| crystal | system | functional | remark | energy referenced to the AbbA BaaB stacking configuration [meV per unit cell] | perpendicular distance between facing atomic planes of neighbouring layers [Å] |
|---|---|---|---|---|---|
| a bilayer of GaSe-type In2SSe (Se-In-In-S from the bottom) on GaSe-type In2SSe (S-In-In-Se from the bottom) in AbbA CbbC stacking | sites lettered from the bottom, anions in capitals | optB86b-vdW | not checked against measurements; sensitive to the choice of valence shells | -2.87 | 3.008 |